Crystal & Symmetry & System & Method & Remark & Result \\
\hline
Ir₅Ru₄ & I4/mmm, tetragonal & - & DFT-r2SCAN & - & lattice parameter a 8.095 Å; lattice constant c 3.815 Å; crystallographic density D_x 18.14 g cm⁻³; average nearest-neighbour interatomic distance 2.661 Å; minimum interatomic distance 2.634 Å \\
Y₂CuGeBi & P6₃/mmc, hexagonal & neutral yttrium vacancy (V_Y), 30 atoms/cell & r2SCAN+SOC & - & DOS within ~0.4 eV of E_F 0.348 states/eV per atom \\
KCaAs & P4/nmm & - & DFT-r2SCAN & - & cell volume per atom 33.4 A^3/atom \\
ThSi2-type YSi₂(110) surface & I4₁/amd, tetragonal & 13.8-Å-thick slab & DFT-r2SCAN & - & E_surf 0.76 J/m2 \\
AlFeSr₂O₆ & P4/mmm, tetragonal & neutral aluminum vacancy (V_Al), 40 atoms/cell & DFT-r2SCAN & doubtful & net spin magnetic moment per cell 15.08 μB \\
Zn₃Se₂Te & I4̄m2, tetragonal & - & DFT-PBEsol & - & Debye characteristic temperature from elastic data 253.8 K \\
Pb₅CdS₆ & C2/m, monoclinic & - & DFT-HSE06 & - & formation energy per atom -0.57 eV per atom \\
Ir₄TiSc₃(110) surface & P4/mmm, tetragonal & 4.4-Å-thick slab & DFT-PBEsol & - & E_surf 1.91 J/m2 \\
TaSi₂ & P3₁12, trigonal & - & r2SCAN-L & - & DOS within ~0.4 eV of E_F 0.292 states/eV per atom \\
ZnYSbO & P4/nmm, tetragonal & - & DFT-r2SCAN & - & cell volume per atom 19.5 A^3/atom \\
Au2Cu2Sn & P4/mbm & neutral Sn vacancy, 30-atom cell & DFT-r2SCAN & - & average outward relaxation of the first-neighbor shell around the defect -0.006 Å; max. displacement of host atoms 0.355 Å \\
RbPtO6I & P312 & (11-20) surface, 10.4 Å film & vdW-DF2 & - & calculated band-gap energy 0.93 eV \\
BaAl2Si2 & I4/mmm & (101) surface, 12.0 Å film & DFT (LDA) & - & DOS within ~0.2 eV of E_F 0.364 states/eV per atom \\
Cs2AgBiI6 & Fm-3m & - & DFT-PBEsol & - & calculated band-gap energy 0.62 eV \\
Li2SiO3 & Cmc21 & B substituting for Si, 1 in 6 & DFT-r2SCAN & - & lattice parameter a 9.228 Å; lattice parameter b 5.356 Å; lattice constant c 4.609 Å; average distance from the impurity site to the 4 nearest atoms 1.479 Å; relative change in volume per atom -2.316 % \\
InZn₃Pt₄Sr₂ & P4̄m2, tetragonal & - & DFT-PBEsol & - & DOS within ~0.4 eV of E_F 0.351 states/eV per atom \\
YNi2CuGa4 & R-3m & (11-20) surface, 10.1 Å film & r2SCAN+rVV10 & - & work function φ 4.35 eV \\
ordered ZnS₀.₈Te₀.₂(100) surface & I4̄, tetragonal & 17.4-Å-thick slab & DFT-r2SCAN & - & E_surf 0.95 J/m2 \\
GeSi₁₃ & P1, triclinic & neutral antisite germanium on the silicon sublattice (Ge_Si) (site 7 of 7), 42 atoms/cell & vdW-DF3-opt1 & - & calculated maximum gap around the Fermi energy 0.532 eV; calculated energy of the lowest unoccupied state relative to the highest occupied state 0.532 eV \\
WYN₃ & Cmcm, orthorhombic & neutral tungsten vacancy (V_W), 30-atom host supercell, chemical potentials taken from the elemental phases & TM & doubtful: it includes the strain energy of another functional's geometry & defect formation energy 11.85 eV \\
Al₂GeTe & I4̄2d, tetragonal & substitutional bismuth on the tellurium site (Bi_Te), 1/10 substitution & optB86b-vdW & - & calculated maximum gap around the Fermi energy 0.968 eV; calculated energy of the lowest unoccupied state relative to the highest occupied state 0.000 eV \\
Zn₂PdPt₅ & Pbam, orthorhombic & substitutional cadmium on the zinc site (Cd_Zn), 1/8 substitution & DFT-r2SCAN & - & DOS within ~0.4 eV of E_F 0.770 states/eV per atom \\
Sn₃Ir₂(110) surface & C2/c, monoclinic & 10.3-Å-thick slab & TM & - & DOS within ~0.2 eV of E_F 0.481 states/eV per atom \\
Mn₂MoB₄ & Immm, orthorhombic & neutral antisite boron on the manganese sublattice (B_Mn), 35 atoms/cell & HISS & - & DOS within ~0.4 eV of E_F 0.192 states/eV per atom; spin polarization P close to the Fermi level -6.74 %; net spin magnetic moment per cell 25.81 μB; largest local spin magnetic moment μ_spin 3.274 μB \\